DFT results

CdMn2Si(110) [P4/mmm], slab thickness = 5.8 Å | DFT-PBEsol | vacuum work function 4.43 eV
ZrHf3S4Se4 [P3m1] | PBE+D3(BJ) | ΔH_f -1.52 eV atom⁻¹
Sn4Ge4Se7Te [Pm] | HSE06@PBE | calculated maximum gap around the Fermi energy 1.077 eV | calculated HOMO-LUMO energy gap ΔE_HL 1.077 eV
Sn3HfO8 [P2/m], neutral Li_{i}, pure-element reservoirs, 24-atom supercell | MACE-MPA-0 (machine-learned potential) | E_f -1.40 eV
Ti2ZrC3 [P-3m1] | CHGNet 0.3.0 (machine-learned potential) | mean atomic volume 11.1 A^3/atom
CdSn5S6 [Pm] | rVV10 | calculated maximum gap around the Fermi energy 0.588 eV | calculated HOMO-LUMO energy gap ΔE_HL 0.588 eV
SnCSi4 [P2/c] | PET-OMat-S (machine-learned potential) | ΔH_f 0.26 eV atom⁻¹
ZnCdMg2O4 [P3m1] | DFT-HSE06 | calculated maximum gap around the Fermi energy 2.438 eV | calculated HOMO-LUMO energy gap ΔE_HL 2.438 eV